compound & case & theory & remark & estimated outward kinetic energy Ek retained by the molybdenum atom after ejection by a recoil of 8.915 eV [eV] & estimated outward kinetic energy Ek retained by the molybdenum atom after ejection by a recoil of 12.37 eV [eV] \\
\hline
initially clean Mo(110) with 10.7 H atoms added per nm² & recoil ejection of MoH from the surface, outward-normal kick to the whole MoH group incl. shared ligands, 10 Mo-Mo, 2 Mo-H and 2 H-Mo bonds to the surface, Mo 1.06 Å below the highest atom, 0.84 nm² cell, 0 K & r²SCAN molecular dynamics & not checked against measurements & 0.44 & 4.13 \\